Calculated properties

Sr2MgMoO6 in I4/m by r²SCAN with independent particles and HSE06's gap → independent-particle electronic dielectric constant 4.67, ν_d 16.1, variation of the optical absorption onset with polarisation 0.01 eV, theoretical maximum solar cell efficiency for a film 500 nm thick 0.4 %, α at λ = 589 nm 0.00 per μm
tetragonal TaTlP2 in I4/mcm, #140 by HSE06 → calculated energy band gap 0.00 eV
hexagonal LaAu3 in P63/mmc, #194 by r²SCAN+rVV10 → ρ 13.67 g/cm³, atomisation energy per atom 4.63 eV per atom, electronic density of states at the Fermi level N(E_F) 0.39 per eV per atom
hexagonal Ar3Hg in P63/mmc, #194 by r²SCAN+D3 → electron effective mass m* 0.53 mₑ
monoclinic Ga2SnBr4 in C2/m, #12 by r²SCAN+rVV10 → calculated E_g^dir 2.17 eV
monoclinic Na2PdF4 in P21/c, #14 by r²SCAN+rVV10 → minimum optical vibrational frequency 73 cm^-1, wavenumber of the highest vibrational mode at the Brillouin zone center with TO–LO splitting 584 cm^-1, total width Δω of the hyperbolic spectral ranges 201 cm^-1, lowest polar transverse optical phonon frequency ω_TO 171 cm^-1
BrCl3 in R-3 by r²SCAN+rVV10 → ρ 2.70 g/cm³, energy above the convex hull of competing phases 65 meV atom⁻¹, atomisation energy per atom 1.46 eV per atom
orthorhombic ScSF in Pmmn, #59 by r²SCAN+D4 (remark: without LO-TO splitting) → highest Γ-point phonon frequency 402 cm^-1